First-principles data

Task: estimate the r2SCAN result for Y2Sn (space group Pnma).
Answer: net spin moment 0.00 μ_B/atom

Q: What does r²SCAN+U shifted to the HSE06 gap give for YU2O6 (space group Imm2)?
A: The theoretical optical absorption onset relative to E_g is 0.14 eV, the optical absorption edge at 10 μm⁻¹ (direct transitions only) is 1.87 eV, the coefficient of direct absorption for 589 nm light is 9.8 per μm and the ideal solar cell efficiency for a 0.5 μm thick absorber with direct absorption only is 22.5 %.

Task: estimate the r2SCAN result for SrRhInSn (space group R3m).
Answer: plasma frequency ω_p 4.65 eV, r.m.s. Fermi speed 6.51 ×10⁵ m/s, λ × ρ_0 15.2 ×10⁻¹⁶ Ω m², minimum unscreened plasma frequency 3.95 eV, maximum Drude plasma frequency 4.97 eV and ρ × λ (best axis) 13.8 ×10⁻¹⁶ Ω m²

Q: What does r2SCAN give for Sr2LuRhO6 (space group P21/c)?
A: The magnetic polarization J is 0.18 T and the spin polarisation at the Fermi level is -100 %.

Task: estimate the r2SCAN result for MnNiPtIn (space group F-43m).
Answer: bare conduction-electron plasma energy E_p 6.67 eV, lowest plasmon energy ħω_pl 13.19 eV, −ε_1/ε_2 at 633 nm 0.08, solar absorptance of an opaque sample 38 %, light transmittance τ_v of a 10 nm layer 33 % and average imaginary part of the interband relative permittivity (800–2500 nm) 12

Q: What does r2SCAN give for Ni8Al2Si (space group C2/m)?
A: The ε′(633 nm) is -8.4 and the imaginary part of the dielectric function at 633 nm is 18.

Q: What does r2SCAN give for YIrO4 (space group P21/c)?
A: The maximum spin moment within an atomic sphere is 0.71 μB and the min E(other magnetic orders) − min E(altermagnetic orders) is -67 meV per magnetic atom.

Q: What does r2SCAN give for Mg5CuAu6 (space group Immm)?
A: The color coordinate L* is 93, the a* coordinate in CIELAB color space is -1, the CIE b* is 2 and the C* (CIELAB color) is 2.